Crystal & Case & Functional & Remark & Result \\
\hline
HfO2, tetragonal, S.G. P42/nmc, cation sites 3.12% Sr and 6.25% Ta & stress-free, one quasi-random Hf29Ta2SrO64 cell & r2SCAN+rVV10 & the tetragonal cell is distorted, and is tetragonal only on average & volume per cation 33.26 Å3 \\
Ge(100)-2×1 surface saturated with H–Ge–Ge–OH dimers, all oriented the same way within a row & N atom (in C8H25HfN4; bonded to 2 C and Hf; one of 2 alike) of reacted Hf(NMe2)4 (turned into C8H26HfN4O (with H2O from the slab, on Ge and O)), coverage 0.78 per nm² & PBEsol ΔSCF on r2SCAN+rVV10 geometries & its lab check passed, but had no case like this; other products may be lower & BE(N 1s) relative to E_vac of the surface prior to adsorption (single-line experimental calibration) 401.88 eV \\
O atom adsorbed on Ir(211) at an O precoverage of 5.5 nm⁻² & 1.82 nm² cell & rev-vdW-DF2 & the search may have missed a lower arrangement of the layer & Bader net charge Q_ads -0.68 e; work-function difference between the surface with and without the adsorbate 0.14 eV; highest harmonic vibrational frequency of the adsorbate 593 cm⁻¹ \\
ordinary-density a-SiO2 constructed with a bond-switching algorithm & reaction Si-O + HCl → Si-Cl + H-O of one molecule with one Si-O bond, at one 1.61 Å bond picked as typical, with the attacked Si bonded to 4 O, and the leaving O to 2 Si at an angle of 146° to the bond & PBE0-D3(BJ) on r2SCAN+rVV10 geometries & barely checked against measurements; the glass is a bond-switching model; probably about 0.2 eV too low, to judge by coupled cluster on molecules; the attacked bond doesn't fully break & energy of the transition state with respect to the separated reactants (free molecule and glass) 1.83 eV; activation energy relative to the molecule's lowest-energy state next to the bond 1.10 eV \\
all-amorphous Al2O3-on-InGaZn4O7 stack & O atom (bonded to 1 O at 1.46 Å, 1 Zn at 2.02 Å and 1 In at 2.17 Å; bonded to the added O; 0.6 Å into the amorphous InGaZn4O7 from the interface) at interstitial O (charge 0; 0.3 Å into the amorphous Al2O3 from the interface) in a stack & HSE06 ΔSCF & atoms' shifts narrowly missed their lab check; one small model of the interface & ΔBE (O 1s, same atom, with defect minus without) 2.17 eV \\
Hhfac adsorbed on Al/Cu-terminated η2-CuAl(001) (axes b < c < a) & Hhfac: hexafluoroacetylacetone (enol) & RPBE//rev-vdW-DF2 & the same calculation in rev-vdW-DF2 missed its lab check & E_ads (negative if bound) -1.49 eV; E_f (vs. H2O(g), CH4(g), HF(g), H2(g)) 9.84 eV \\
Y adatom on a freestanding 1T-phase PtSe2 monolayer & - & rev-vdW-DF2 & the same atoms are lower as another defect; such values missed their lab check & transition level ε(0/+) measured from the VBM 0.29 eV; transition level ε(0/+) measured down from the CBM 1.01 eV; defect level ε(+1/0) with respect to the vacuum level -5.57 eV; transition level ε(-/0) measured from the VBM 0.98 eV; transition level ε(-/0) measured down from the CBM 0.32 eV; defect level ε(0/-1) with respect to the vacuum level -4.88 eV \\
thermal ALD of MoSi2 on Mo/Si-terminated tetragonal MoSi2(110) from MoH2Cp2, then SiH4 & doses: 10 Pa for 2 s then 100 Pa for 10 s, with 5 s purges & a mean-field microkinetic model on optB88-vdW//rev-vdW-DF2 (worse than guessing on published processes) & this model missed its lab check; the precursor already loosens a ligand as it lands; the model has no sink for the precursor's carbon, so any that stays limits growth; no growth of MoSi2, with solid SiC favoured; that may be false, as this functional puts deposition too far uphill & net growth per cycle (GPC) of Mo at 100 °C 0.00 atoms/nm²; net growth per cycle (GPC) of Si at 100 °C 0.00 atoms/nm² \\